Simulation summary

* Ca2VP3O11 in P2_1/c, monoclinic: HSE06 highest V on-site moment magnitude within atom-centered spheres 1.55 μ_B
* Ni2MnCr in I4/mmm, tetragonal: r2SCAN imaginary part of the interband dielectric function at 3 eV 22, imaginary part of the interband dielectric function at 5 eV 6.7